Computed values

Calculations on a neutral V_Zn center (site 2 of 6) in Zn6S4SeTe (space group Cm) (36-atom cell, from the pure elements) with SevenNet-l3i5 (machine-learned potential) yield an E_f of 1.80 eV.
Calculations on a neutral V_Sr center (11-fold site) in orthorhombic strontium digermanide (24-atom cell, Ge-rich) with HSE yield an E_f of 2.57 eV.
Calculations on a neutral V_P center in AuGeP2 (space group I-42d) (32-atom cell, from the pure elements) with GGA-PBEsol yield an E_f of 1.32 eV.
With r²SCAN, we obtain for a neutral Ir_i center in Ir3Sc5 (space group P-1) (32-atom cell, Sc-rich) an E_f of 1.77 eV.
Calculations on a neutral V_Te center (site 9 of 10) in Zn8CdMgTe10 (space group P1) (40-atom cell, from the pure elements) with WC (remark: doubtful: it includes the strain energy of another functional's geometry) yield an E_f of 3.66 eV.
Calculations on a neutral O interstitial in VPt4Ni3 (space group I4/mmm) (32-atom cell, from the pure elements) with GGA-PBEsol yield an E_f of 1.01 eV.
Calculations on a neutral V_Si center in Mn2TaSi (space group Fm-3m) (32-atom cell, from the pure elements) with HSE (remark: doubtful: it includes the strain energy of another functional's geometry) yield an E_f of 1.88 eV.
With PET-OMat-S (machine-learned potential), we obtain for a neutral Te vacancy (next to 3 Mg and 1 Zn) in MgZn2Se2Te (space group P3m1) (48-atom cell, from the pure elements) an E_f of 2.56 eV.
Calculations on a neutral Te_Se center in Cd4SSeTe2 (space group P-4m2) (32-atom cell, from the pure elements) with WC (remark: doubtful: it includes the strain energy of another functional's geometry) yield an E_f of 0.42 eV.
Calculations on neutral antisite vanadium on the niobium sublattice in V4NbTi (space group F-43m) (24-atom cell, from the pure elements) with GGA-PBEsol yield an E_f of 0.53 eV.
Calculations on a neutral Au-on-Cu antisite (site 2 of 7) in AuCu14Al (space group Amm2) (48-atom cell, from the pure elements) with AM05 (remark: doubtful: it includes the strain energy of another functional's geometry) yield an E_f of -0.03 eV.
Calculations on a neutral Ga_i center in GaZn3Pd4Ba2 (space group P-4m2) (30-atom cell, from the pure elements) with GGA-PBEsol yield an E_f of 0.91 eV.
With r2SCAN+rVV10, we obtain for a neutral Al-on-Co antisite in Co2AlGe (space group P4/mmm) (32-atom cell, from the pure elements) an E_f of 1.85 eV.
With HSE, we obtain for a neutral V_Au center (next to 1 Au, 1 Cu and 6 Sn) in Sn3InCuAu (space group P3m1) (36-atom cell, from the pure elements) (remark: doubtful: it includes the strain energy of another functional's geometry) an E_f of 0.57 eV.
Calculations on a neutral V_Sc center in Ir3RuSc4 (space group I4/mmm) (32-atom cell, from the pure elements) with SG4 (remark: doubtful: it includes the strain energy of another functional's geometry) yield an E_f of 5.49 eV.
With GGA-PBEsol, we obtain for a neutral Ag_i center in Ag8Pd (space group I4/mmm) (27-atom cell, Pd-rich) (remark: doubtful: the cell, or its vacuum, may be too small for this result) an E_f of 5.25 eV.
With vdW-DF2, we obtain for a neutral Ir vacancy (site 2 of 3) in Ti6WIr5 (space group Cmmm) (36-atom cell, from the pure elements) (remark: doubtful: it includes the strain energy of another functional's geometry) an E_f of 1.46 eV.
With GGA-PBEsol, we obtain for a neutral N_i center in Al8Fe4Ca (space group C2/m) (26-atom cell, from the pure elements) an E_f of -0.96 eV.
Calculations on a neutral Si_Sn center (site 4 of 5) in ordered Sn0.5Ge0.4Si0.1 (space group Cm) (30-atom cell, from the pure elements) with LDA (remark: doubtful: it includes the strain energy of another functional's geometry) yield an E_f of 0.52 eV.
Calculations on a neutral V_Ag center (14-fold site) in Ag3Au2Mg4 (space group P-3m1) (36-atom cell, from the pure elements) with GGA-PBEsol yield an E_f of 0.65 eV.
Calculations on a neutral Cd-on-Te antisite (next to 4 Cd) in Cd5Zn3Se6Te2 (space group R3m) (48-atom cell, from the pure elements) with r2SCAN+SOC (remark: doubtful: it includes the strain energy of another functional's geometry) yield an E_f of 2.42 eV.
With BLYP, we obtain for a neutral V_Al center in SnAlMn4C2 (space group P-6m2) (32-atom cell, from the pure elements) (remark: not the ground state; doubtful: it includes the strain energy of another functional's geometry) an E_f of 1.73 eV.
With r²SCAN, we obtain for neutral antisite vanadium on the hafnium sublattice (site 2 of 2) in VTiHf2O8 (space group Pmmm) (36-atom cell, from the pure elements) (remark: doubtful) an E_f of 3.71 eV.
Calculations on a neutral Co vacancy (site 1 of 5) in FeCo14Ge (space group P4/mmm) (32-atom cell, from the pure elements) with r²SCAN yield an E_f of 2.07 eV.